DFT results

compound, space group, system, theory, remark, net spin magnetization integrated over the cell [μ_B], largest local spin magnetic moment μ_spin [μ_B]
orthorhombic perovskite strontium hafnium oxide, "Pnma, #62", "vanadium atom occupying a Sr lattice site, on 1 of 8 sublattice sites", PBEsol, -, 3, 2.204
2H-BaNiO3, P63/mmc, "W substituting for Ni, 1 in 6", r2SCAN, -, 2, 0.784
Fe1 La2 Li1 O6, "R-3, #148", "Ba atom occupying a La lattice site, on 1 of 8 sublattice sites", PBEsol, not the ground state, 13, 2.209
Tl2Au4S3, Pmmn, "neutral Tl vacancy, 36-atom cell", PBE0, doubtful, 0.000, 0.000